DFT results

amorphous In-Zn mixed oxide with a molar In-to-Zn ratio of 2:1, O atom (bonded to 1 In and 3 Zn; 2.69 Å from the defect) at an O vacancy with one H 3.7 Å away (charge -1; as H on metal; the missing O was bonded to 1 In and 2 Zn; the metals nearest to the vacant site are Zn at 1.7 Å, In at 1.8 Å, Zn at 1.8 Å, Zn at 3.0 Å and In at 3.4 Å) by HSE06 on r²SCAN geometries (remark: such values missed their lab check; a learned potential made the glass; it may ionize in a larger cell; metals trap two of the electrons, and in HSE06 such forms are almost never as stable as charge +1) → ¹⁷O quadrupolar coupling constant C_Q 2.54 MHz
amorphous In-Ga-Zn oxide (In:Ga:Zn = 2:3:1), O atom (bonded to 1 In and 2 Ga; 3.05 Å from the defect) at an O vacancy (charge 0; the missing O was bonded to 1 In and 2 Ga; nearest metals Ga at 1.6 Å, Ga at 1.6 Å, In at 2.3 Å, Ga at 3.5 Å and Ga at 3.8 Å) by HSE06 on r²SCAN geometries (remark: such values missed their lab check; a learned potential made the glass) → ¹⁷O quadrupolar coupling constant C_Q 5.99 MHz